According to LAK, Hf$_{2}$ZrVTiN$_{5}$ (Imm2, No. 44) has a DOS near E$_{F}$ (about ±0.4 eV) of 0.407 states/eV per atom, a spin polarization ratio near the Fermi energy of 0.06 % and a largest atomic spin magnetic moment of 0.120 μB. At the SevenNet-0 (machine-learned potential) level, $\mathrm{V_{Mn}}^{0}$ in NaMnSb (P4/nmm, No. 129) (24 atoms per supercell, pure elements as reference) shows an E$_{f}$ of -0.1 eV. According to DFT (r2SCAN), Ga6P2As3Sb (P3m1) has a computed ε(lowest unoccupied) − ε(highest occupied) of 0.000 eV. At the DFT-PBE level, MgCdZn3O5 (R3m) shows a formation enthalpy of -1.6 eV per atom. According to MACE-MPA-0 (machine-learned potential), $\mathrm{S_{N}}$ in rocksalt scandium nitride (site fraction 1/16) has a substitution energy of 0.8 eV. At the hybrid DFT (HSE06) level, a sheet of AlIn5Te3Se3 (remark: doubtful) shows an E$_{vac}$ − E$_{CBM}$ of 3.8 eV. At the DFT-PBEsol level, W$_{2}$Mo$_{5}$ (0001) (R$\bar{3}$m, No. 166) (film thickness 19.0 Å) shows an E$_{surf}$ of 3.4 J/m2. According to rVV10, a neutral S vacancy in In3GaSe3S (P3m1) (32-atom cell) has a computed largest energy gap near the Fermi level of 0.308 eV and a computed ε(lowest unoccupied) − ε(highest occupied) of 0.308 eV. At the DFT (LDA) level, ordered AlAs$_{0.5}$Sb$_{0.5}$ (R3m, No. 160) shows a bulk modulus K of 64 GPa. According to DFT-PBEsol, K$_{4}$ZnAsP (R3m, No. 160) has an average volume per atom of 34 Å3/atom. According to DFT-PBE, $\mathrm{Se_{I}}$ (3-fold site) in cotunnite-type barium iodide (6.25% Se doping) has a unit-cell edge length a of 8.896 Å, a b lattice parameter of 5.481 Å, a unit-cell parameter c of 10.92 Å, an average distance from the impurity site to the 3 nearest atoms of 3.241 Å and a relative variation of the volume per atom of 0.856 %. At the PBE+D3(BJ) level, $\mathrm{O_{Br}}$ in ordered CdCl$_{1.5}$Br$_{0.5}$ (P3m1, No. 156) (site fraction 1/4) shows a total magnetic moment per cell of 1 μB and a largest atomic spin magnetic moment of 0.789 μB. According to DFT-PBEsol, the (11-20) surface of PtSeTe (P3m1) (3.9 Å film) (remark: doubtful: the gap is so narrow that the bands may be crossed or inverted) has a computed band-gap energy of 0.1 eV. According to BLYP, the (100) surface of alpha-cristobalite SiO2 (P41212) (12.7 Å film) has an ionization potential of 6.8 eV. When SiO2 (amorphous) is measured, the ionisation energy is 9.4 eV. According to AM05, YGaSc$_{3}$InN$_{6}$ (Cm, No. 8) has an average volume per atom of 12 Å3/atom. According to rev-vdW-DF2, niobium (111) (Im$\bar{3}$m, No. 229) (film thickness 7.6 Å) has a DOS near E$_{F}$ (about ±0.2 eV) of 1.105 states/eV per atom.